First-principles data

## Br6 Gd1 Y1, two-dimensional structure, under an in-plane biaxial strain of -1%
GGA-PBE results
mean distance to the nearest neighbour: 2.814 Å
height between the outermost atoms: 3.256 Å
shortest distance from Br to its first shell of neighbours: 2.810 Å
longest distance from Br to its first shell of neighbours: 2.842 Å

## orthorhombic Ga1 Hg4 O8 V1 [#22], applied [001]–[010] shear of +1.8%
PBE+D3(BJ) results
mean distance to the nearest neighbour: 1.888 Å
shortest distance from O to its first shell of neighbours: 1.724 Å
longest distance from O to its first shell of neighbours: 2.076 Å

## cubic Rb2SiF6 (rubidium hexafluorosilicate) [#225], fixed K2SiF6 cell
GGA-PBEsol results
mean distance to the nearest neighbour: 1.965 Å
mean distance from the Rb site to its 12 nearest neighbours: 2.871 Å

## rosiaite (lead metaantimonate), +1.5% equibiaxial strain in (11-20), other strain components zero
GGA-PBE results
mean distance to the nearest neighbour: 2.091 Å
shortest distance from Sb to its first shell of neighbours: 2.022 Å
longest distance from Sb to its first shell of neighbours: 2.030 Å

## rhombohedral Ag1 Hg2 In1 Y4 [#166], applied [0001]–[11-20] shear of +3.38%
r²SCAN results
mean distance to the nearest neighbour: 3.145 Å
shortest distance from Ag to its first shell of neighbours: 3.144 Å
longest distance from Ag to its first shell of neighbours: 3.215 Å

## ScSbSe2Te, sheet, +1% biaxial strain in its plane
GGA-PBE results
mean distance to the nearest neighbour: 2.828 Å
height between the outermost atoms: 6.605 Å
shortest distance from Sb to its first shell of neighbours: 2.954 Å
longest distance from Sb to its first shell of neighbours: 3.050 Å

## orthorhombic Nb1 Si2 Zr1 [#47], fixed ZrHfSi2 cell
DFT-LDA results
mean distance to the nearest neighbour: 2.701 Å
mean distance from the Nb site to its 12 nearest neighbours: 2.895 Å

## monoclinic Hg2 S1 Se1 Te4 Zn4 [#5], fixed Cd4Hg2SeSTe4 cell
r²SCAN results
mean distance to the nearest neighbour: 2.683 Å
mean distance from the Zn site to its 4 nearest neighbours: 2.725 Å

## monoclinic ordered Cd0.75Zn0.25Se [#4], uniaxially strained by +1.5% along [001], zero transverse strain
r²SCAN results
mean distance to the nearest neighbour: 2.567 Å
shortest distance from Se to its first shell of neighbours: 2.467 Å
longest distance from Se to its first shell of neighbours: 2.695 Å

## tetragonal ordered GaP0.75As0.25 [#115], fixed In4P3As cell
GGA-PBE results
mean distance to the nearest neighbour: 2.596 Å
mean distance from the Ga site to its 4 nearest neighbours: 2.605 Å

## orthorhombic ordered In0.5Ga0.5P0.5Sb0.5 [#25], -2.4% equibiaxial strain in (001), other strain components zero
GGA-PBE results
mean distance to the nearest neighbour: 2.514 Å
shortest distance from In to its first shell of neighbours: 2.566 Å
longest distance from In to its first shell of neighbours: 2.765 Å

## cubic La2 O6 Ru1 Sb1 [#225], fixed La2RuMnO6 cell
DFT-LDA results
mean distance to the nearest neighbour: 2.065 Å
mean distance from the Sb site to its 6 nearest neighbours: 1.899 Å

## Zn2In2O5, sheet, on the lattice of Cd2In2O5
GGA-PBEsol results
mean distance to the nearest neighbour: 2.152 Å
height between the outermost atoms: 9.020 Å
mean distance from the Zn site to its 6 nearest neighbours: 2.220 Å

## HfTiSi2O8 [I-4m2], on the lattice of HfZrSi2O8
GGA-PBEsol results
mean distance to the nearest neighbour: 1.726 Å
mean distance from the Ti site to its 8 nearest neighbours: 2.156 Å

## spinel tricobalt tetrasulfide, +2% equibiaxial strain in (001), other strain components zero
GGA-PBE results
mean distance to the nearest neighbour: 2.195 Å
shortest distance from S to its first shell of neighbours: 2.163 Å
longest distance from S to its first shell of neighbours: 2.287 Å

## tetragonal Mo3P (trimolybdenum phosphide) [#121], uniaxially strained by +1.6% along [100], zero transverse strain
GGA-PBEsol results
mean distance to the nearest neighbour: 2.464 Å
shortest distance from Mo to its first shell of neighbours: 2.434 Å
longest distance from Mo to its first shell of neighbours: 3.218 Å

## monoclinic H2 O4 Y1 Yb1 [#6], fixed LaYH2O4 cell
GGA-PBEsol results
mean distance to the nearest neighbour: 1.635 Å
mean distance from the Yb site to its 7 nearest neighbours: 2.366 Å

## MoReS4, sheet, +1% biaxial strain in its plane
GGA-PBE results
mean distance to the nearest neighbour: 2.398 Å
height between the outermost atoms: 3.216 Å
shortest distance from S to its first shell of neighbours: 2.383 Å
longest distance from S to its first shell of neighbours: 2.470 Å

## AuCd [P63/mmc], on the lattice of AuSn
GGA-PBE results
mean distance to the nearest neighbour: 2.871 Å
mean distance from the Cd site to its 6 nearest neighbours: 2.914 Å

## rhombohedral S1 Sb2 Te2 [#160], +2.25% equibiaxial strain in (0001), other strain components zero
PBE+D3(BJ) results
mean distance to the nearest neighbour: 2.928 Å
shortest distance from Sb to its first shell of neighbours: 2.757 Å
longest distance from Sb to its first shell of neighbours: 3.211 Å

## RuCoNiSi6 [P3m1], +2% uniaxial strain along [1-100], other dimensions held
GGA-PBEsol results
mean distance to the nearest neighbour: 2.328 Å
shortest distance from Co to its first shell of neighbours: 2.267 Å
longest distance from Co to its first shell of neighbours: 2.376 Å

## VOBr (vanadium(III) oxybromide), two-dimensional structure, under an in-plane biaxial strain of +1.5%
r²SCAN results
mean distance to the nearest neighbour: 2.168 Å
height between the outermost atoms: 5.425 Å
shortest distance from V to its first shell of neighbours: 1.987 Å
longest distance from V to its first shell of neighbours: 2.120 Å

## 2H-copper indium oxide [#194], +1.6% equibiaxial strain in (11-20), other strain components zero
GGA-PBEsol results
mean distance to the nearest neighbour: 1.938 Å
shortest distance from In to its first shell of neighbours: 2.204 Å
longest distance from In to its first shell of neighbours: 2.219 Å

## SnMoS4, sheet
GGA-PBEsol results
mean distance to the nearest neighbour: 2.437 Å
height between the outermost atoms: 3.118 Å
lattice constant a: 3.282 Å
lattice constant b: 6.233 Å
mean distance from the Sn site to its 6 nearest neighbours: 2.645 Å